Computed values

compound; symmetry; system; theory; remark; result
Nb5Ru; P4/mmm; (110) surface, 9.1 Å film; HSE06; -; work function 4.48 eV
HgGa2Te2Se2; #1; -; LDA; -; volume 28.0 Å³ per atom
ordered Mg0.25Hg0.25Zn0.5Se0.5S0.5; #8; -; HSE06; -; B_0 59 GPa
TaRh2; #141; -; r2SCAN+SOC; -; ΔH_f -0.63 eV per atom
Hf4C3(10-11) surface; #166; 8.5 Å thick; N12; -; mean density of states in a window of roughly ±0.2 eV centred on E_F 0.672 states/eV per atom
ordered Fe2Se1.5S1.5; #155; -; SevenNet-0 (machine-learned potential); doubtful: the cell and its end members may not have kept one structure; alloy formation enthalpy from the R-3c parent compounds Fe2Se3 and Fe2S3 10.04 meV atom⁻¹
Cs2TaF2Br4(110) surface; #12; 12.2 Å thick; r2SCAN+rVV10+SOC; -; computed electronic band gap 0.00 eV
Pb7SSe4Te2; #12; -; r2SCAN+rVV10; -; "computed largest E_g near the Fermi energy 0.680 eV; computed highest occupied to lowest unoccupied eigenvalue gap 0.680 eV"
NaYTl2Cl6; R-3; (11-20) surface, 3.8 Å film; HISS; -; computed E_g (direct) 4.512 eV
Mg8La; I4/mmm; (110) surface, 20.3 Å film; r2SCAN+SOC; -; work function 3.40 eV
MgBe2P2; P-3m1; (11-20) surface, 7.3 Å film; HSE06; -; ionization potential 5.38 eV
Cd9SnSe8; Cm; close pair; r2SCAN; -; shortest Sn···Sn pair distance d_min 2.844 Å
ordered ZnSe0.4Te0.6; #44; -; MACE-MPA-0 (machine-learned potential); -; ΔH_f -0.57 eV per atom
MgV2Cl6; #12; ultrathin sheet, 1 layer thick; r2SCAN+D3(BJ); not the ground state; E_vac − E_CBM 2.88 eV
Mg2Hf2Pt3; #166; Ta dopant on a Hf site, on 1 of 8 sublattice sites; r2SCAN; -; energy of substitution 1.58 eV
Fe6Co; #148; -; PBEsol; -; lowest zone-centre optic mode frequency (negative when imaginary) 176.8 cm⁻¹
Rb3OI(11-20) surface; #194; 15.4 Å thick; r2SCAN; -; computed electronic band gap 0.93 eV
SrLa5In6(001) surface; #71; 8.3 Å thick; r2SCAN+SOC; -; work function 3.33 eV
SrYCuSe3; #11; -; PBEsol; -; ΔH_f -1.56 eV per atom
LiH4AsCO3; #14; -; HSE06+D3; -; "ρ 2.327 g/cm3; average nearest-neighbor distance 1.321 Å; lattice parameter a 9.544 Å; lattice constant b 4.637 Å; unit cell dimension c 9.473 Å; ∠(a, c) of the conventional cell 96.58 deg"
TiNbMoCo; #44; -; PET-OMat-S (machine-learned potential); without LO-TO splitting; highest phonon wavenumber at q = 0 (without LO–TO splitting) 267 cm⁻¹
V3Mo5; #229; neutral Mo vacancy (next to 2 Mo and 6 V), 32-atom simulation cell; r2SCAN; -; "average outward movement of the atoms coordinating the defect site -0.031 Å; greatest distance moved by any host atom 0.063 Å"
ordered Ca2Ir2GaSi0.5Ge0.5; #107; -; r2SCAN+SOC; -; computed electronic band gap 0.00 eV
Sc3Rh2PdGa3; #189; -; r2SCAN; -; volume 16.8 Å³ per atom
TeO3; #182; neutral Te vacancy, O-rich environment, 48 atoms per supercell; PBEsol; -; formation energy 8.70 eV
Mg6In2N; #123; Al dopant on an In site, on 1 of 8 sublattice sites; LDA; -; mean density of states in a window of roughly ±0.4 eV centred on E_F 0.330 states/eV per atom
RbNa2AuO2(001) surface; #58; 10.1 Å thick; PBEsol; -; computed E_g (direct) 1.078 eV
RuCo2Ni2Al5(11-20) surface; #8; 6.1 Å thick; PBEsol; -; work function 4.91 eV
Pd2Ni; -; (001) surface slab, thickness ≈ 12 Å, indexed as {110} in the underlying cubic cell, Rh substituted for the outermost Pd; r2SCAN; -; net spin moment 0.79 μB per atom
Sc5PS4; #71; -; PBEsol; -; ΔH_f -1.95 eV per atom
LiAlH4; I41/a; (001) surface, 10.4 Å film; HSEsol; -; ionization potential 7.23 eV
MgNbPd6; #123; neutral Mg antisite on the Nb site, 32-atom simulation cell, with respect to the elemental phases; r2SCAN; -; formation energy 0.36 eV